Computed values

According to PET-OMat-S (machine-learned potential), Ca2VInAl2S8 (space group P-42m) has a VRH shear modulus G of 16.04 GPa, a VRH Young's modulus of 41.86 GPa, an elastic modulus C11 of 51.15 GPa, an elastic modulus C12 of 26.18 GPa, an elastic modulus C13 of 17.26 GPa and an elastic modulus C33 of 108.4 GPa. According to vdW-DF, LiScPb2O6 (space group R3) has an E_form of -1.8 eV atom⁻¹. At the DSH level, InAl4As4Sb (space group I-4m2) (pressurized to 8 GPa) shows a calculated minimum direct energy gap of 1.837 eV and a median of the energy distribution of optical transitions of 5.270 eV. According to GGA-PBEsol, CaZnPH (space group P63mc) has an electron effective mass of 0.39 m₀. According to vdW-DF-cx, ScPb (space group Pnma) has a DOS near E_F (about ±0.2 eV) of 0.672 states/eV per atom. According to r²SCAN+D3(BJ), ordered W0.75Mo0.25S2 (space group Imm2) ((010) biaxial strain, ε_∥ = -3%, ε_⊥ = 0) has a mean nearest-neighbour distance of 2.383 Å, a minimum first-shell coordination distance d_min of W of 2.379 Å and a distance from tungsten to the furthest atom in its first coordination sphere of 2.385 Å. At the MACE-MPA-0 (machine-learned potential) level, Cs2KVCl6 (space group Fm-3m) shows a longitudinal sound velocity v_l (polycrystalline) of 2.880 km/s, a speed of sound (shear waves, polycrystal) of 1.604 km/s and a Debye temperature from elastic wave velocities of 166.8 K. According to GGA-PBEsol, RuRhNiCu (space group Cmm2) has an a of 2.674 Å, a unit cell dimension b of 4.367 Å, a c of 8.591 Å, a mass per unit volume of 10.80 g/cm^3 and a mean nearest-neighbour distance of 2.502 Å.